DFT results

Compound	Space group	System	Functional	Result
MoPt$_{2}$Au$_{2}$	P$\bar{3}$m1, no. 164	-	PBEsol	lowest optical phonon at the zone centre (negative if imaginary) 33.21 cm⁻¹
SrPdCu4	P-6m2	-	PBEsol	lowest optical phonon at the zone centre (negative if imaginary) 79.18 cm⁻¹; resistivity from phonons at 300 K (in the basal plane) 8.024 μΩ cm; resistivity from phonons at 300 K (along c) 8.038 μΩ cm; electron-phonon coupling constant λ 0.159; electrons' mean free path at 300 K 22.61 nm
Ir$_{3}$In	Pm$\bar{3}$m, no. 221	on the lattice of Pt3In	HSE06	lowest optical phonon at the zone centre (negative if imaginary) 79.33 cm⁻¹
hcp Fe	P6$_{3}$/mmc, no. 194	+0.75% biaxial strain in the (11-20) plane	PBEsol	lowest optical phonon at the zone centre (negative if imaginary) 239.5 cm⁻¹
YIn2ScN4	Pm	-	PBEsol	lowest optical phonon at the zone centre (negative if imaginary) 84.79 cm⁻¹
Ni$_{2}$B	I4/mcm, no. 140	-1% biaxial strain in the (001) plane	HSE03	lowest optical phonon at the zone centre (negative if imaginary) 123.1 cm⁻¹
CaMgZn$_{2}$Al	I$\bar{4}$m2, no. 119	-0.75% biaxial strain in the (001) plane	SOGGA	lowest optical phonon at the zone centre (negative if imaginary) 106.9 cm⁻¹
CsLi$_{2}$BiBr$_{6}$	R$\bar{3}$, no. 148	-1% biaxial strain in the (10-10) plane	PBEsol	lowest optical phonon at the zone centre (negative if imaginary) 31.76 cm⁻¹; mean electronic relative permittivity 3.374; long-wavelength refractive index (mean over directions) 1.837